Calculated properties

| Crystal | Space group | System | Theory | Remark | Result |
|---|---|---|---|---|---|
| ScN | Fm-3m | in tension along [100], other stresses relaxed | r2SCAN | past the first instability in r2SCAN | true stress at 5% tensile strain 13.7 GPa; true stress at 7.5% tensile strain 17.8 GPa; true stress at 10% tensile strain 20.6 GPa; true stress at 12.5% tensile strain 22.4 GPa; true stress at 15% tensile strain 23.5 GPa; true stress at 17.5% tensile strain 24.0 GPa |
| reaction Ru(Me-amd)(CO)* → Ru(CO)* + Me-amd* on Ru(10-15) precovered with 11.8 O per nm² | - | 1.35 nm² cell, Me-amd: N,N'-dimethylacetamidinate | r2SCAN+rVV10//rev-vdW-DF2 | the same calculation in rev-vdW-DF2 missed its lab check on clean surfaces' barriers; the saddle has no imaginary mode on a rigid slab; the search may have missed a lower arrangement of the layer; DFT didn't follow the whole path; it binds differently on the clean surface | change in transition-state energy from the clean surface, with both energies relative to the gas 3.16 eV |
| monoclinic HfO$_{2}$ | - | substitutional indium on the hafnium site adjacent to substitutional nitrogen on the oxygen site, charge +1, spin 1/2, on the O site with 3 Hf at a mean 2.08 Å, about C1 symmetry, nucleus: Hf with 7 O at 2.03 to 2.24 Å, 3.08 Å from the atom with the most spin | HSE06 | the isotropic part lacks core polarization | Hf-177 isotropic HFCC 25.3 MHz; dipolar ¹⁷⁷Hf hyperfine coupling constant T (A∥ = a$_{iso}$ + 2T) 2.60 MHz |
| near-interfacial V_Si center in a Si$_{2}$N$_{2}$O-on-Si(001) stack | - | 5.0 Å on the Si side of interface 2, site bonded to 4 Si atoms | TASK | one site in one model; a nearby site is lower; a lower state of another sort isn't counted; the carrier is trapped on other atoms nearby; the same calculation in HSE06 missed its lab check | defect effective U parameter centered on charge state -1 0.45 eV |